Computed values

| compound | space group | case | method | result |
|---|---|---|---|---|
| NaAlSnTe$_4$ | I-4 | - | PET-OMat-S (machine-learned potential) | bulk modulus K 14 GPa |
| Hf$_2$ZnN | C2/m | - | hybrid DFT (HSE06) | computed band-gap energy 0.00 eV |
| Zn$_2$AlNO$_2$ | Cmc2$_1$ | - | DFT-PBEsol | volume per atom 11.3 Å^3/atom |
| PtI$_2$Br$_2$ | P2/m | - | DFT (LDA) | bulk modulus K 35 GPa |
| La2YO3 | P-3m1 | +1.2% biaxial strain in the (0001) plane | hybrid DFT (HSE06) | computed band-gap energy 0.00 eV |
| Mg$_3$SeO$_2$ | Cmc2$_1$ | - | DFT-PBEsol | m$_e$* 0.23 m₀ |
| NbPt | P4/mmm | - | mBEEF | density of states N(E) averaged over approximately E$_F$ ± 0.2 eV 0.519 states/eV per atom; mean magnitude of the group velocity on the Fermi surface 6.675 10⁵ m/s |
| InVO$_4$ | I4$_1$/a | lattice fixed to that of ScVO$_4$ | r2SCAN+D3(BJ) | low-frequency dielectric constant 18.7 |